{"compound": "α-quartz SiO2(0001) with 9.7 OH per nm², all in geminal Si(OH)2 pairs", "system": "etch step (*O)2Si(OH)2 + HF(g) + NH3(g) → (*O)SiF(OH)2 + *OH + NH3(g) (HF breaking the Si-O back bond, with NH3 as the proton's relay), 1.44 nm² cell", "method": "transition-state theory on rev-vdW-DF2//r²SCAN+rVV10", "remark": "r2SCAN+rVV10 missed its lab check on barriers; a lower path may exist; the products lie above the transition state", "log10 of the rate constant of crossing the barrier in s⁻¹ (from the adsorbed state, 25 °C)": -15.0, "log10 of the rate constant of crossing the barrier in s⁻¹ (from the adsorbed state, 250 °C)": -3.1, "log10 of the rate constant of crossing the barrier in s⁻¹ (from the adsorbed state, 600 °C)": 3.2}